Q: What does ωB97X-D3(BJ) give for the transition state of the gas-phase oxygen transfer Pt(CH2CHCH2)2 + N2O → PtO(CH2CHCH2)2 + N2 (singlet path)?
A: The N-O distance (breaking bond) is 1.69 Å, the MBO(N–O) for the breaking bond is 0.46, the r_Pt–O (forming bond) is 2.20 Å and the Mayer bond order of the forming Pt-O bond is 0.55.